Calculated properties

Task: estimate the HSE06 result for a pair made of silicon-site vanadium and hydrogen at an interstitial site in 4H-CSi (4H polytype, charge -2, spin 1, on the quasi-cubic site of Si, about Cs symmetry, nucleus: Si with 4 C at 1.82 to 1.90 Å, 3.11 Å from the atom with the most spin, mean of 2 alike) (remark: the isotropic part lacks core polarization).
Answer: ²⁹Si principal hyperfine coupling constant (smallest in magnitude) -14.9 MHz, intermediate-magnitude principal value of the ²⁹Si hyperfine tensor -15.1 MHz and largest-magnitude principal value of the ²⁹Si hyperfine tensor -17.8 MHz